1. Ir (Fm-3m), cleavage through a sheet of Al on Ir sites in the (111) plane, 3.91 Al per nm² or 1 per 4 primitive cells of the plane, neutral cell, cut between atomic planes 2.22 Å apart: PBEsol on rescaled r²SCAN geometries (remark: not checked against measurements) relaxed work of separation (both faces together) 5.24 J/m²
2. TaN (P-62m), cleavage on the (11-20) plane, ε-phase, cut across an interplanar spacing of 1.58 Å, terminations N and Ta: RPBE on rescaled r²SCAN geometries (remark: not checked against measurements; may be of another magnetic state; may depend on the slab's thickness; the clean faces are a reconstruction, which may need heat to form) relaxed work of separation (both faces together, in the 1×1 cell) 3.89 J/m²
3. Os (P6$_3$/mmc), cleavage on the (0001) plane, interlayer spacing 2.16 Å at the cleavage plane: r2SCAN (remark: not checked against measurements) relaxed work of separation (both faces together, in the 1×1 cell) 6.45 J/m², rigid work of separation (both faces together, unrelaxed) 6.67 J/m², peak traction (in rigid separation) 49.0 GPa, opening at the peak traction 0.45 Å, rigid work of separation per broken bond 0.90 eV
4. Rh (Fm-3m), cleavage through a sheet of Ni on Rh sites in the (111) plane, Γ_Ni = 4.0 nm⁻² (1 per 4 primitive 2D cells), cell charge q = 0, cleaved between atomic planes spaced by 2.19 Å: PBEsol on rescaled r²SCAN geometries (remark: not checked against measurements; may be of another magnetic state) relaxed work of separation (both faces together) 4.83 J/m²
5. Cu (Fm-3m), cleavage through a sheet of Al on Cu sites in the (111) plane, Γ_Al = 2.01 nm⁻² (1 per 9 primitive 2D cells), cell charge q = 0, cleaved between atomic planes spaced by 2.06 Å: PBEsol on rescaled r²SCAN geometries (remark: not checked against measurements) relaxed work of separation (both faces together) 3.22 J/m²
6. CuAl$_2$ (I4/mcm), cleavage on the (110) plane, C16 structure, cleaved between planes 1.35 Å apart, 1 Al per surface cell in the outer layer of one face and 2 Al per cell on the other: RPBE on rescaled r²SCAN geometries (remark: not checked against measurements) relaxed work of separation (both faces together, in the 1×1 cell) 1.999 J/m², rigid work of separation (both faces together, unrelaxed) 2.09 J/m², peak traction (in rigid separation, estimated at r2SCAN's peak opening) 14.5 GPa
7. CoAl (Pm-3m), cleavage on the (110) plane, interlayer spacing 1.99 Å at the cut, mixed Co/Al termination on both faces: PBEsol on rescaled r²SCAN geometries (remark: not checked against measurements) relaxed work of separation (both faces together, in the 1×1 cell) 4.80 J/m²
8. PdSi (Pnma), cleavage on the (101) plane, MnP prototype, lattice parameters b < a < c, cut across a 0.85 Å interplanar gap, each side ending in Si: RPBE on rescaled r²SCAN geometries (remark: not checked against measurements) relaxed work of separation (both faces together, in the 1×1 cell) 2.05 J/m², rigid work of separation (both faces together, unrelaxed) 2.58 J/m², peak traction (in rigid separation, estimated at r2SCAN's peak opening) 21.2 GPa
9. TaC (Fm-3m), cleavage on the (111) plane, interlayer spacing 1.29 Å at the cut, C termination on one face and Ta on the other: r2SCAN (remark: not checked against measurements; may depend on the slab's thickness; r2SCAN probably overstates the clean faces' magnetism) relaxed work of separation (both faces together, in the 1×1 cell) 8.57 J/m²
10. NbSi$_2$ (P6$_2$22), cleavage on the (0001) plane, C40-type structure, split across a 2.19 Å interlayer gap, exposing niobium and silicon on each face: r²SCAN+rVV10 on r²SCAN geometries (remark: not checked against measurements; r2SCAN probably overstates the clean faces' magnetism) relaxed work of separation (both faces together, in the 1×1 cell) 5.30 J/m², rigid work of separation (both faces together, unrelaxed) 5.43 J/m², peak traction (in rigid separation, estimated at r2SCAN's peak opening) 38.0 GPa
11. ZrB$_2$ (P6/mmm), cleavage on the (10-10) plane, AlB$_2$-type lattice, fracture surfaces ending in B and Zr respectively, their top layers 0.91 Å apart in the bulk: RPBE on rescaled r²SCAN geometries (remark: not checked against measurements; may be of another magnetic state) relaxed work of separation (both faces together, in the 1×1 cell) 7.23 J/m², rigid work of separation (both faces together, unrelaxed) 8.25 J/m², peak traction (in rigid separation, estimated at r2SCAN's peak opening) 50.8 GPa
12. Mo (Im-3m), cleavage through a sheet of Ga on Mo sites in the (100) plane, Γ_Ga = 2.52 nm⁻² (1 per 4 primitive 2D cells), cell charge q = 0, cleaved between atomic planes spaced by 1.58 Å: RPBE on rescaled r²SCAN geometries (remark: not checked against measurements; may be of another magnetic state) relaxed work of separation (both faces together) 5.25 J/m²